Computed values

## borophosphosilicate glass with three B and two P to 14 Si (modelled as Si28B6P4O75), reaction Si-O + HCl → Si-Cl + H-O of one molecule with one Si-O bond, at one 1.62 Å bond picked for a low transition state, with the attacked Si bonded to 4 O, and the leaving O to 2 Si at an angle of 137° to the bond
r²SCAN+rVV10 results
remark: this method missed its lab check on reaction energies; the glass is a bond-switching model
reaction energy relative to the gas-phase molecule and the pristine glass (negative = exothermic): 0.51 eV

## β-Si3N4(0001) with 6.0 NH2 and 6.0 NH per nm², etch step (*N)SiF3 + HF(g) → *NH + SiF4(g) (HF breaking the last Si-N back bond; once the site has reacted with 2 HF; the site also has a dative bond), 1.50 nm² cell
RPBE//r²SCAN+rVV10 results
remark: not checked against measurements; other bonds change too; the by-product is still bonded; the reference surface relaxed to a lower form
reaction energy from the separated reactants to the adsorbed products, before desorption: -1.14 eV
E_des of the gaseous product: -0.11 eV

## the reaction SiH2I2* → SiH2I* + I* on Si-terminated tetragonal MoSi2(112) precovered with 4.0 N(CH3)2 per nm², 1.24 nm² cell
rev-vdW-DF2 results
remark: not checked against measurements
reaction energy E_rxn, non-interacting separate adsorbates: -0.76 eV

## reaction NH3* + F* → NH2* + HF* on Ru(0001) precovered with 11.8 F per nm², cell cross-section 1.02 nm^2
r²SCAN+rVV10//rev-vdW-DF2 results
remark: not checked against measurements; an adsorbed state may be short-lived
reaction energy E_rxn, non-interacting separate adsorbates: 0.28 eV

## decomposition of surface-bound CCCHCHO to surface-bound CCCHCO and hydrogen adatom on Ir(100)
optB88-vdW//rev-vdW-DF2 results
remark: not checked against measurements
reaction energy E_rxn, non-interacting separate adsorbates: -0.22 eV

## reaction Hf(N(CH3)2)2(NH3)(Cp)* → Hf(N(CH3)2)(NH3)(Cp)* + N(CH3)2* on Hf/N-terminated HfN(100)
RPBE//rev-vdW-DF2 results
remark: this method puts whole depositions too far uphill
reaction energy E_rxn, non-interacting separate adsorbates: -0.49 eV

## otherwise clean Si0.5Ge0.5(001)-2×1, strained to the lattice of Si (−2.0%), reaction SiHCl* → SiCl* + H* (decomposition of an adsorbed fragment; the group's H moves to a surface Ge atom that is bonded to its site) bridging neighbouring atoms of two dimers in one row (Si and Si), 2.36 nm² cell
RPBE//r²SCAN+rVV10 results
remark: not checked against measurements; one random arrangement of the alloy; the reference surface relaxed to a lower form
reaction energy (negative = exothermic): 0.20 eV
E_rxn to the product, at the best site located: 0.08 eV

## reaction Zr(C2H5)Cp2Cl* → Zr(C2H4)Cp2Cl* + H* on Al-terminated D023-ZrAl3(110)
optB88-vdW//rev-vdW-DF2 results
remark: this method puts whole depositions too far uphill
reaction energy E_rxn, non-interacting separate adsorbates: -0.11 eV

## the reaction CH3CH2CH3* → CH3CHCH3* + H* on Al-terminated NiAl(100)
optB88-vdW//rev-vdW-DF2 results
remark: not checked against measurements
reaction energy E_rxn, non-interacting separate adsorbates: -0.61 eV

## surface reaction SiOC(CF3)(CHC(CF3)(O))(ads) → hfac(ads) + Si(ads) on Rh(100), hfac: hexafluoroacetylacetonate
RPBE//rev-vdW-DF2 results
remark: not checked against measurements
reaction energy E_rxn, non-interacting separate adsorbates: -0.13 eV

## reaction Ru(tmm)(CO)2* → Ru(CO)2* + tmm* on Al/Ru-terminated RuAl(110), tmm: trimethylenemethane
r²SCAN+rVV10//rev-vdW-DF2 results
remark: this method puts whole depositions too far uphill; the slab's lower magnetic state isn't used
reaction energy E_rxn, non-interacting separate adsorbates: 0.11 eV

## surface decomposition of SiFI2* to SiFI* + I* on the Si termination of Mo5Si3(110)
rev-vdW-DF2 results
remark: not checked against measurements
reaction energy E_rxn, non-interacting separate adsorbates: -0.94 eV

## hydroxylated monoclinic HfO2(001) surface bearing 7.6 bridging OH per nm², reaction O-H* + O-SiCl3* → (O)2SiCl2* + HCl (later ligand exchange; following O-H* + SiCl4 → O-SiCl3* + HCl; the grafted Si is bonded to two O and one OH of the surface), slab area 1.06 nm² per cell
RPBE//r²SCAN+rVV10 results
remark: not checked against measurements
reaction energy to the separated products: -0.23 eV
reaction energy with the products still adsorbed: -0.13 eV
gaseous product desorption energy: -0.10 eV

## hydrogen-passivated germanium (001) 2×1 surface at −1.5% strain parallel to the surface, reaction H* + H* → H2(g) (recombinative desorption) at neighbouring atoms of two dimers in one row (Ge-H and Ge-H), periodic surface cell, 2.48 nm²
r²SCAN+rVV10 results
remark: not checked against measurements
ΔE_rxn (separated products): 1.65 eV
ΔE_rxn (adsorbed products, before desorption): 1.62 eV
product desorption energy: 0.03 eV

## reaction Cu(dmap)* + H* → Cu* + Hdmap* on Al/Cu-terminated θ-CuAl2(101), Hdmap: 1-dimethylamino-2-propanol, dmap: 1-dimethylamino-2-propoxide
rev-vdW-DF2 results
remark: this method puts whole depositions too far uphill
reaction energy E_rxn, non-interacting separate adsorbates: 0.77 eV

## glassy Nb2O5, reaction Nb-O + HCl → Nb-Cl + H-O of one molecule with one Nb-O bond, lowest value found among bonds of this type
r²SCAN on r²SCAN+rVV10 geometries results
remark: the same calculation in r2SCAN+rVV10 missed its lab check on reaction energies; a learned potential made the glass; the search is unsure in glasses with a metal; the attacked bond doesn't fully break
reaction energy relative to the gas-phase molecule and the pristine glass (negative = exothermic): -0.85 eV